Calculated properties

With r²SCAN, we obtain for Ba2Ag3In4Ge (P-4m2, No. 115) a L* (CIELAB colour) of 79, a colour parameter a* of 3, a b* of 5 and a C*_ab of 6. Calculations on NaMo3Se3 (P63/m) with r²SCAN yield a volume of 21.4 Å³ per atom. With r²SCAN, we obtain for Sc4Co3Cu (P4/mmm, No. 123) a bulk modulus B_0 of 99 GPa. Calculations on Cs2CuBrCl3 (I4mm) with r²SCAN+rVV10 yield a magnetic moment on the copper atom of 0.57 Bohr magnetons and a magnetic moment on the bromine atom of 0.08 Bohr magnetons.